Q: What does r²SCAN on HSE06 geometries give for beryllium on the carbon site (BeC) in 4H-carborundum (4H polytype, charge +3, spin 1/2, on the quasi-cubic site of C, about C1 symmetry, nucleus: C with 4 Si at 1.84 to 1.90 Å, 3.64 Å from the atom with the most spin) (remark: in a test radical the isotropic part was over 25% off the all-electron value)?
A: The A_iso(¹³C) is 17.5 MHz and the dipolar ¹³C hyperfine coupling constant T (A∥ = a_iso + 2T) is 2.68 MHz.

Q: What does HSE06 hybrid DFT give for Mn at a substitutional site in C (carbon) in Fd-3m (charge +1, spin 1, about C3v symmetry, nucleus: C with 4 C at 1.51 to 1.55 Å, 2.56 Å from the atom with the most spin, mean of 12 alike)?
A: The A_iso(¹³C) is 10.9 MHz, the dipolar ¹³C hyperfine coupling constant T (A∥ = a_iso + 2T) is 1.71 MHz, the N↑ − N↓ in the atom's Voronoi cell is 0.014 electrons, the atomic s spin population ρs (PAW sphere) is 0.003 electrons and the spin-up minus spin-down p occupation in the atom's PAW sphere is 0.009 electrons.